| Formula | Space group | observed | Theory | Remark | Formation energy from the elements [eV per atom] |
|---|---|---|---|---|---|
| tetragonal BaAg₂AuZn intermetallic | No. 107 | - | MS-B86bl | doubtful: it includes the strain energy of another functional's geometry | -0.3 |
| triclinic Ca₂MgAl₂Se₆ (calcium magnesium aluminum selenide) | No. 1 | - | rSCAN | doubtful: it includes the strain energy of another functional's geometry | -1.4 |
| trigonal WNbSi₂C₄ | No. 156 | - | DFT-LDA | doubtful: it includes the strain energy of another functional's geometry | 0.1 |
| cubic Ba₂CuIn intermetallic | No. 225 | - | SCAN+rVV10 | - | -0.2 |
| trigonal Hf₆N₂O | No. 162 | - | DFT-LDA | - | -1.7 |
| hexagonal BP | No. 194 | BP (cubic, F-43m): formation enthalpy -27.6 kcal/mol (298 K) | TM | - | 0.7 |
| trigonal Zr₂HfSSe₅ | No. 156 | - | mBEEF | doubtful: it includes the strain energy of another functional's geometry | -1.5 |
| rhombohedral KFeO₃ (potassium iron oxide) | No. 146 | - | BEEF-vdW | - | -1.3 |
| orthorhombic Zr₂TaCN₂ | No. 44 | - | PET-OMAD-S (machine-learned potential) | - | -1.5 |
| AlPS2Se2 | C2 | - | HSE06 hybrid DFT | doubtful: it includes the strain energy of another functional's geometry | -0.6 |
| rhombohedral ordered Mg₀.₅Zn₁.₅GeO₄ | No. 166 | - | r2SCAN meta-GGA | - | -1.9 |
| orthorhombic SnCu₂SSe₂ | No. 36 | - | PET-MAD-S 1.6 (machine-learned potential) | - | -0.4 |